Simulation summary

SrTiO3 (perovskite, 8 f.u.) with 1 Al-for-Ti and 1 Nb-for-Ti substitutions, lowest-energy ordering sampled, stress-free Pm structure, pseudocubic axes labeled so that a ≤ b ≤ c
functional: r2SCAN+rVV10
remark: not checked against measurements; omits the quantum motion that keeps real SrTiO3 non-polar; includes local shifts around the defects
average polar shift of Ti in the a direction: 0.029 Å
average polar displacement of Ti along b: 0.027 Å
polar displacement parallel to c averaged over titanium sites: 0.000 Å

ferroelectric orthorhombic HfO2, F incorporated on the O sublattice, charge 0, spin 1/2, on the O site with 3 Hf at a mean 2.10 Å, about C1 symmetry, nucleus: Hf with 7 O at 2.06 to 2.25 Å, 3.16 Å from the atom with the most spin
functional: PBEsol on HSE06 geometries
remark: hardly checked against measurements for such a metal; this charge is never the stable one; the electron may be partly the host's own; the orbital term is left out, and may be large; the isotropic part lacks core polarization
isotropic component of the ¹⁷⁷Hf hyperfine tensor: 1.59 MHz
axial part (A∥ − A_iso)/2 of the ¹⁷⁷Hf hyperfine tensor: 7.90 MHz

amorphous SiO2 with 4.1 OH per nm², MoCl5 adsorbed on a full inhibitor layer of trimethoxy(propyl)silane (bound by Si(nPr)(OMe)3 + H* → SiC5H13O2* + CH4O; 2.8 per nm²), 1.45 nm² cell
functional: transition-state theory on r2SCAN+rVV10
remark: not checked against measurements; one patch of a glass that a learned potential made; the slab has a lower form; with estimated vibrations
log10 of the rate constant for non-dissociative desorption in s⁻¹ at 250 °C: 12.7

amorphous mixed oxide of indium, gallium and zinc in the atomic proportions 4:1:1, In atom (neighbours O at 2.08, 2.12, 2.18, 2.20, 2.23 and 2.37 Å; nearest metal Zn at 3.15 Å; 2.9 Å from the defect) at interstitial H (charge +1; as a hydroxyl; nearest metals In at 2.4 Å, In at 2.8 Å, In at 2.8 Å, In at 2.9 Å and Ga at 3.0 Å)
functional: HSE06 ΔSCF on r2SCAN geometries
remark: not checked against measurements; a learned potential made the glass; without the cell's charged background, about 0.2 eV higher per unit of positive charge
EB(In 3d) − ⟨EB(In 3d, defect-free film)⟩: -0.17 eV

amorphous InGaZnO4 surface bearing 6.9 OH groups per nm², HfCl4 adsorbed on a full inhibitor layer of (dimethylamino)trimethylsilane (bound by SiMe3(NMe2) + H* → SiC3H9* + C2H7N; 3.4 per nm²), 1.16 nm² surface unit cell
functional: rev-vdW-DF2//r2SCAN+rVV10
remark: not checked against measurements; one patch of a glass that a learned potential made; the slab has a lower form
molecular adsorption energy (negative if bound): -0.33 eV

MoSi2 [I4/mmm], free-standing 1.17 nm thick (001) film, 9 atomic layers, both faces Si-terminated and cut 1.29 Å above the next Mo layer, with 9.7 O atoms/nm² adsorbed in an ordered layer on the top face, 300 K, current along [110]
functional: r2SCAN
remark: not checked against measurements; partly reconstructed from the ideal cut
ballistic-limit G/W (chemical potential shift Δμ = -0.2 eV): 4.66 G₀/nm
ballistic-limit G/W (chemical potential shift Δμ = -0.1 eV): 3.34 G₀/nm
ballistic-limit G/W (chemical potential shift Δμ = +0.1 eV): 4.19 G₀/nm
ballistic-limit G/W (chemical potential shift Δμ = +0.2 eV): 5.07 G₀/nm

gas-phase dissociation BHEt → BH + C2H5
functional: CCSD(T)//ωB97X-D3(BJ)
remark: not checked against measurements
bond strength (BDE, 0 K): 3.29 eV

gaseous PCl2(OEt)
functional: PBE0-D3(BJ)
electric dipole moment: 2.35 D
energy of the highest occupied molecular orbital: -7.92 eV
calculated HOMO–LUMO gap: 7.04 eV
zero-point vibrational energy: 196.5 kJ/mol
standard entropy S° at 298 K: 376 J/(mol K)
harmonic IR peak position of the most intense band: 1084 cm^-1

reaction NH3* + F* → NH2* + HF* on the Mo(111) surface
functional: rev-vdW-DF2
remark: not checked against measurements
reaction energy with each species adsorbed separately: 0.83 eV

*CH2NCH2 → *CH2NCH + *H on the Al/Co-terminated CoAl(110) facet
functional: harmonic transition-state theory on r2SCAN+rVV10//rev-vdW-DF2
remark: the same calculation in rev-vdW-DF2 missed its lab check on barriers; the slab's lower magnetic state isn't used
base-10 logarithm of the forward reaction rate constant in s⁻¹ at 200 °C: 9.7
base-10 logarithm of the forward reaction rate constant in s⁻¹ at 300 °C: 10.2
base-10 logarithm of the forward reaction rate constant in s⁻¹ at 400 °C: 10.7
300 °C reverse rate constant per site at unit coverages, log10(k/s⁻¹): 6.0

rutile TiO2, W interstitial, using elemental reference phases for the atomic chemical potentials
functional: r2SCAN with HSE06 band edges
remark: a lower state may be missing; the guest may have taken a host atom's site; an unsure finite-size correction; not checked against measurements
E_form (EF at midgap): -4.58 eV
thermodynamically stable charge state at EF = E_VBM + Eg/2: 6 e

F-atom loss on electron ionization of gaseous TaF5(OH2) (products: TaF4(OH2)⁺ + F + 2 e⁻)
functional: ωB97M-V//ωB97X-D3(BJ)
remark: not checked against measurements
thermodynamic energy threshold E_thr at 0 K: 12.85 eV

In2O3 with an amorphous structure, O atom (neighbours In at 2.16 Å (which has 5 O), In at 2.20 Å (5 O), In at 2.22 Å (5 O), In at 2.28 Å (6 O); 2.6 Å from the defect) at an O vacancy (charge +2; the missing O was bonded to 3 In; nearest metals In at 2.2 Å, In at 2.6 Å, In at 2.7 Å, In at 3.4 Å and In at 3.7 Å)
functional: LAK ΔSCF on r2SCAN geometries
remark: not checked against measurements; a learned potential made the glass; includes a lasting rearrangement of the glass; without the cell's charged background, about 0.2 eV higher per unit of positive charge
EB(O 1s) − ⟨EB(O 1s, defect-free film)⟩: 0.85 eV

SiClF* → SiCl* + F* on the Si-terminated Mo3Si(110) surface
functional: optB88-vdW//rev-vdW-DF2
remark: not checked against measurements
reaction energy with each species adsorbed separately: 0.17 eV

2H-WS2 (P63/mmc) with Nb on 3.12% of the W sites (5.7×10²⁰ cm⁻³), bulk layered crystal, periodic array of neutral dopants, at the undoped r2SCAN+rVV10 lattice, no spin-orbit coupling
functional: r2SCAN on r2SCAN+rVV10 geometries
remark: the same calculation in HSE06 missed its lab check
calculated Eg(doped) − Eg(undoped), taken between host-like band edges: -0.034 eV

bare (111)-oriented rhodium surface, surface Rh atom (bonded to 9 Rh, and to F of the adsorbate; level with the adsorbate-free surface's top heavy atom; one of 6 alike) beside reacted F2 (split into 2 × F (on Rh)), θ = 1.01 nm⁻²
functional: r2SCAN on r2SCAN+rVV10 geometries
remark: other products may be lower
ground-state QTAIM charge of Rh: 0.13 e
Bader charge of Rh with the core hole (hole charge included): 0.00 e
spread of initial-state Rh 3d5/2 binding-energy shifts over like sites (maximum minus minimum): 0.08 eV

reaction Ti(N(CH3)2)2(C2H5)Cl* → Ti(N(CH3)2)2(C2H4)Cl* + H* on Al-terminated γ-TiAl(110)
functional: rev-vdW-DF2
remark: this method puts whole depositions too far uphill
reaction energy with each species adsorbed separately: 0.15 eV

clean Si(001)-2×1, calculated in a cell of four dimers, reaction SiHCl3(g) → SiHCl2* + Cl* (dissociative adsorption; the two halves go to the two atoms of one dimer) at whichever two nearby dimer atoms give the lowest path (bare Si and bare Si), 1.18 nm² cell
functional: r2SCAN+rVV10
Si–Si distance for the bond formed in the reaction, in the product: 2.33 Å
formed Cl-Si bond length in the final state (FS): 2.08 Å

amorphous mixed oxide of indium, gallium and zinc in the atomic proportions 1:4:1, O atom (bonded to 1 In and 3 Ga; to 1 In and 2 Ga without the defect; 3.81 Å from the defect) at interstitial H (charge -1; as a hydroxyl; nearest metals Ga at 2.4 Å, Zn at 2.5 Å, Zn at 2.5 Å, Ga at 2.8 Å and In at 3.0 Å)
functional: LAK on r2SCAN geometries
remark: such values missed their lab check; a learned potential made the glass; it may ionize in a larger cell; metals trap two of the electrons, and in HSE06 such forms are almost never as stable as charge +1
C_Q (e²qQ/h) of ¹⁷O: 2.73 MHz

monoclinic Ga2O3, N incorporated on the O sublattice, 3-fold Ga-coordinated O site, mean distance 1.91 Å, total magnetic moment 1 μB for q = +4 and 0 μB for q = +3
functional: HSE06
remark: it has rearranged away from the named sites; the same atoms are lower as another defect; one charge is never the lowest (negative U); the spin is unsure; such energies were too low in their lab check
vertical luminescence energy for conduction-band electron capture, initial defect charge +4: 1.44 eV

amorphous Si3N4 with 4.3 NH2 and 4.3 NH per nm², reaction [C6H5S]* + MoO2Cl2 → Cl* + [C6H5S]MoO2Cl at a full inhibitor layer of benzenethiol (bound by PhSH + NH2* → C6H5S* + NH3; 3.4 per nm²), 1.16 nm² cell, gas at 10 Pa
functional: transition-state theory on HSE06-D3(BJ)//r2SCAN+rVV10
remark: not checked against measurements; its edge-sharing tetrahedra may be unusually reactive; one patch of a glass that a learned potential made; the slab has a lower form; with estimated vibrations
lg(r_net / s⁻¹) per site, competing pathways excluded, T = 250 °C: -10.8
lg(r_net / s⁻¹) per site, competing pathways excluded, T = 400 °C: -8.7
lg(r_net / s⁻¹) per site, competing pathways excluded, T = 550 °C: -7.3

4H-SiC [P63mc], vacancy of C next to a vacancy of Si, on the hexagonal site of Si and the quasi-cubic site of C, net spin 1 μB at charge +1 and 2 μB at charge 0
functional: HISS + one-dimensional multiphonon theory with HSE06 coupling
remark: the spin is unsure; may be a broken-symmetry spin state; other routes probably dominate; such values missed their lab check badly, and real capture can be far faster
direct non-radiative multiphonon capture cross-section for holes at 300 K, defect initially in charge state 0: 7.8e-22 cm²

amorphous mixed oxide of indium, gallium and zinc in the atomic proportions 3:1:2, O atom (neighbours In at 2.10 Å (which has 6 O), In at 2.14 Å (6 O), In at 2.18 Å (6 O); 3.24 Å from the defect) at interstitial H (charge -1; as H on metal; nearest metals In at 1.8 Å, Zn at 1.8 Å, In at 2.8 Å, Zn at 2.8 Å and Zn at 3.0 Å)
functional: LAK ΔSCF on r2SCAN geometries
remark: not checked against measurements; a learned potential made the glass; usually not the lowest form at this charge; includes a lasting rearrangement of the glass; without the cell's charged background, about 0.2 eV higher per unit of positive charge
EB(O 1s) − ⟨EB(O 1s, defect-free film)⟩: -0.75 eV

bare Ru(0001), reaction [C4H9S]* + Ru(EtCp)(NC4H4) → EtCp* + [C4H9S]Ru(NC4H4) (Ru(EtCp)(NC4H4) = (ethylcyclopentadienyl)(pyrrolyl)ruthenium) at a full inhibitor layer of butanethiol (bound by BuSH → C4H9S* + ½ H2; 5.7 per nm²), 1.57 nm² cell, gas at 10 Pa
functional: transition-state theory on r2SCAN+rVV10
remark: not checked against measurements; a structure isn't fully relaxed; an inhibitor lifts off the surface, over an unknown barrier; from a constrained structure, not a true saddle; its electronic state is in doubt; with estimated vibrations
log10 A (s⁻¹), reaction from the adsorbed state, 250 °C: 12.9
common logarithm of the forward reaction rate coefficient (per second, from the adsorbed state) at 250 °C: -43.3

CH3O adsorbed on Ni(111), 0.85 nm² surface supercell
functional: RPBE//rev-vdW-DF2
remark: not checked against measurements; the surface itself rearranges; at best metastable in rev-vdW-DF2; a forced packing, past saturation
integral formation energy per adsorbate at 11.8 nm⁻² coverage, vs. CH4(g), H2O(g) and H2(g): 2.65 eV

amorphous mixed oxide of indium, gallium and zinc in the atomic proportions 1:3:6, Zn atom (bonded to 4 O; to 5 O without the defect; 2.50 Å from the defect) at an O vacancy (charge +2; the missing O was bonded to 1 Ga and 3 Zn; nearest metals Zn at 2.0 Å, Zn at 2.5 Å, Zn at 2.7 Å, Ga at 2.8 Å and Ga at 3.1 Å)
functional: r2SCAN
remark: such values missed their lab check; a learned potential made the glass; includes a lasting rearrangement of the glass
⁶⁷Zn quadrupole coupling constant (C_Q): 36.3 MHz
asymmetry ηQ of the quadrupole coupling tensor: 0.16

[ScF6]³⁻ in aqueous solution, S = 0 state in an octahedral environment
functional: B3LYP-D4/C-PCM with no outer waters
ZPE: 24.1 kJ/mol
harmonic frequency of the symmetric scandium–ligand stretching mode: 449 cm^-1
CN(Sc): 6

free-standing (-101) slab of monoclinic (P21/c) Hf0.5Zr0.5O2 with 8 cation layers, alternating planes of hafnium and zirconium, subjected to a biaxial strain of -1.5%, pristine surfaces
functional: r2SCAN+rVV10
remark: not checked against measurements
ECoN in cation layer 1 from the surface (mean of both sides): 5.2
ECoN in cation layer 2 from the surface (mean of both sides): 6.9
ECoN in cation layer 3 from the surface (mean of both sides): 6.7
ECoN in cation layer 4 from the surface (mean of both sides): 6.8

clean TiN(100), surface Ti atom (bonded to 5 N, and to O of the adsorbate; 0.2 Å above the adsorbate-free surface's top heavy atom) beside intact adsorbed butanal, θ = 0.86 nm⁻²
functional: r2SCAN ΔSCF on r2SCAN+rVV10 geometries
remark: its lab check passed, but had no case like this; its calibration, in a metal, may not carry over
Ti 2p3/2 binding energy (referenced to the Fermi level, calibrated to one measured line): 455.49 eV

substitutional Pd at the Ru site 1.3 Å below the Al-terminated RuAl(100) surface
functional: BEEF-vdW on rescaled rev-vdW-DF2 geometries
remark: the same calculation in rev-vdW-DF2 missed its lab check on pure metals
E_f(Pd_Ru) with respect to solid Pd and Ru: -0.38 eV
segregation energy ΔE_seg referenced to a like site 4.3 Å beneath the surface (negative values favour this site): 0.45 eV

amorphous mixed oxide of indium, gallium and zinc in the atomic proportions 4:2:3, O atom (bonded to 2 In, 1 Ga and 1 Zn; 2.81 Å from the defect) at interstitial H (charge -1; as a hydroxyl; nearest metals Zn at 2.7 Å, Ga at 2.7 Å, Zn at 2.7 Å, In at 2.8 Å and In at 3.0 Å)
functional: HSE06 on r2SCAN geometries
remark: such values missed their lab check; a learned potential made the glass; metals trap two of the electrons, and in HSE06 such forms are almost never as stable as charge +1; includes a lasting rearrangement of the glass
C_Q (e²qQ/h) of ¹⁷O: 2.57 MHz

Pt [Fm-3m], Ni on Pt's site at the coherent twin boundary on (111)
functional: r2SCAN
local magnetic moment on Ni in the site adjacent to the fault plane: 1.23 μ_B
m_Ni away from the fault (bulk-like site): 1.24 μ_B